First-principles data

Q: What does r2SCAN+rVV10//rev-vdW-DF2 give for CH3C(CH2)CH3(ads) → CH3C(CH2)CH2(ads) + H(ads) on Al-terminated RuAl(100) (remark: the same calculation in rev-vdW-DF2 missed its lab check)?
A: The activation energy from the adsorbed reactant is 1.17 eV and the transition-state energy relative to the gas-phase reactant is 0.51 eV.

Task: estimate the r2SCAN+rVV10 result for one Mo adatom on Mo(110) with substitutional Ga at x = 0.25 in the first atomic layer (remark: the added element's arrangement is assumed).
Answer: shortest distance to an Mo atom at the transition state of the lowest-barrier hop 2.21 angstrom, hTS of the easiest hop (zero at the clean surface's outermost atom) 1.63 angstrom, q_Bader at the saddle point of the easiest hop 0.02 e and abs(ms) of the adatom from Hirshfeld partitioning, saddle point of the lowest-barrier hop 1.34 μ_B

Task: estimate the HSE06 + Boltzmann transport with a constant mean free path result for Tl [Im-3m] (r2SCAN structure) (remark: not checked against measurements; the lattice has imaginary phonons at 295 K in one or more functionals).
Answer: orbital contribution to the transverse MR ratio (3-axis avg., B·λ = 100 T·nm) 0.79 %, orbital contribution to the transverse MR ratio (3-axis avg., B·λ = 1000 T·nm) 21 %, longitudinal orbital magnetoresistance Δρ/ρ at Bℓ = 100 T nm, averaged over three axes 0.62 % and longitudinal orbital magnetoresistance Δρ/ρ at Bℓ = 1000 T nm, averaged over three axes 11 %

Task: estimate the r2SCAN ΔSCF on r2SCAN+rVV10 geometries result for a Cl atom (in Cl3HOTa; bonded to Ta; Cl-Ta 2.38 Å; one of 2 alike) of the adsorbed product of the step O-TaCl4* + H2O → O-TaCl3(OH)* + HCl (earlier: TaCl5 binds at O-H and loses Cl as HCl) on silanol-terminated SiO2 (α-cristobalite, (101) face) with 4.9 single ≡Si–OH sites per nm² (coverage 0.61 × 10¹⁴ cm⁻²) (remark: its lab check passed, but had no case like this; the product may have lower forms).
Answer: Cl 2p3/2 core-level binding energy (CLBE, from the surface's pre-adsorption vacuum level, aligned to one measured peak) 204.75 eV